Within DFT-r2SCAN, Zr on B's site in BN (F-43m) (neutral, 1 unpaired electron) (remark: the force constants are rough) is found to have a Zr–N bond-stretching stiffness for each of the 2 N atoms closest to Zr of 27.9 eV/Å² and a radial force constant per pair for the 3rd to 4th shortest Zr–N distances of 23.2 eV/Å².